- (1 1 0)-oriented stannite CuZn2InSe4 surface: HSE06, as a correction to r2SCAN electron affinity by HSE06 4.41 eV, ionisation energy by HSE06 at the most stable face 5.85 eV